| Compound | Symmetry | Case | Method | Remark | Result |
|---|---|---|---|---|---|
| Al4PAs3 | P-4m2 | - | r²SCAN | - | unit cell dimension a 3.981 Å; c-axis length 11.24 Å |
| Ag5ZnAs | P4/mmm | - | PET-OMat-S (machine-learned potential) | - | volume per atom 19 Å³ per atom |
| RhAl$_{5}$ | I4/mcm | Ag substituting for Rh ($\mathrm{Ag_{Rh}}$), 12.5% Ag | r²SCAN | - | unit cell dimension a 6.401 Å; c-axis length 9.718 Å; avg. dopant–NN distance (10 neighbors) 2.675 Å; per-atom volume change ΔV/V$_{0}$ 0.954 % |
| Y5RhPd4 | P4/mmm | (110) surface, 7.3 Å film | r²SCAN | - | near-Fermi-level density of states (DOS, window half-width ≈ 0.2 eV) 0.607 states/eV per atom |
| CoCl$_{3}$ | R-3 | - | HSE12s | - | calculated band-gap energy 3.7 eV |
| Pt$_{3}$SeS$_{5}$ | - | Al substituting for Pt ($\mathrm{Al_{Pt}}$) (next to 6 S) in a sheet, 1 in 9 | HISS | doubtful | ionization energy 7.0 eV |
| Pt$_{3}$Cu$_{2}$ | P4/m | (1 1 0) facet, 17.2 Å film | HISS | doubtful: it includes the strain energy of another functional's geometry | surface energy σ 2.0 J/m2 |
| RbAg$_{2}$Cl$_{3}$ | - | film, in (010) orientation,, about 8 Å thick (on the ordered crystal's own axes), with Na for the outermost Ag | HSE06 | - | calculated band-gap energy 4.4 eV |
| Cd$_{3}$SbClI$_{2}$ | Pm | Se substituting for I ($\mathrm{Se_{I}}$) (2-fold site), 1 in 8 | PBEsol | - | calculated width of the largest electronic gap close to E$_{F}$ 0.315 eV; calculated electronic gap between occupied and empty levels 0.000 eV |
| Li$_{2}$TlAlSe$_{4}$ | I-4 | neutral vacancy on the Al sublattice ($\mathrm{V_{Al}}$), 40-atom cell | PBEsol | - | M$_{tot}$ per cell 1 μB; largest single-site spin moment (m$_{max}$) 0.195 μB |
| W3Mo2S5Se5 | Cm | - | MACE-MPA-0+D3(BJ) (machine-learned potential) | without LO-TO splitting | highest Γ-point phonon frequency 424 cm⁻¹ |
| AgGeAsO5 | C2/c | neutral As-on-Ge antisite, 32-atom cell | HSE06 | doubtful | calculated width of the largest electronic gap close to E$_{F}$ 1.387 eV |
| NiCu$_{4}$ | I4/mmm | (1 0 1) facet, 5.0 Å film | HSE06 | doubtful: it includes the strain energy of another functional's geometry | surface energy σ 1.7 J/m2 |
| Pd$_{4}$Cu$_{3}$In$_{2}$ | C2/m | neutral Cu-on-Pd antisite ($\mathrm{Cu_{Pd}}$) (next to 6 Cu, 3 In and 3 Pd), 36-atom cell, from the pure elements | BEEF-vdW | doubtful: it includes the strain energy of another functional's geometry | ΔE$_{f}$ 0.5 eV |
| Ti3WAl2C2 | P3m1 | (11-20) surface, 7.5 Å film | PBEsol | - | E$_{vac}$ − E$_{F}$ 3.5 eV |
| InAl$_{2}$As$_{3}$ | Cmc2$_{1}$ | neutral Al-on-As antisite ($\mathrm{Al_{As}}$) (next to 2 Al and 2 In), 36-atom cell | HSE06 | - | calculated width of the largest electronic gap close to E$_{F}$ 1.021 eV; calculated electronic gap between occupied and empty levels 0.000 eV |